Computed values

Tl2Hf(BO3)2 [R-3m] by r2SCAN+rVV10 => total magnetic moment per atom 0.0 Bohr magnetons per atom
BaSr2F6 [Immm, #71] by PBE0 => calculated band gap 9.6 eV
Ba2Rh9Cd2In6 [R-3m] by r²SCAN => calculated band gap 0.0 eV
Ba2Ir3B2 [R-3m, #166], nonmagnetic calculation by r²SCAN => modulus of rigidity 59 GPa, elastic modulus 153 GPa
TlSr2VO6 [P21/c, #14] by r²SCAN => calculated smallest valence-to-conduction band separation at the same k-point 2.00 eV
MgNiO2 [P4/mmm, #123] by r2SCAN+rVV10 => largest atom-resolved magnetic moment 1.56 μ_B, Js 0.00 T, energy of the lowest non-ferromagnetic order relative to the ferromagnetic state -201 meV per magnetic atom
K3TiS4 [P-421c, #114] by r2SCAN+rVV10 => volume 28 Å^3/atom
Cs2CrI4 [P4/mmm, #123] by r²SCAN => formation enthalpy -1.3 eV/atom
WMo2Br12 [P-31m, #162] by r2SCAN+rVV10 => largest atom-resolved magnetic moment 2.10 μ_B, Js 0.00 T, energy of the lowest non-ferromagnetic order relative to the ferromagnetic state -54 meV per magnetic atom
NaNO3 [P-1, #2] by DD-r2SCANH => calculated band gap 8.9 eV
RbCuF2 [Pa-3, #205], nonmagnetic calculation by r²SCAN => modulus of rigidity 5 GPa, elastic modulus 13 GPa
Cs2ZnSn4 [Pmmn] by PBE => total magnetic moment per atom 0.0 Bohr magnetons per atom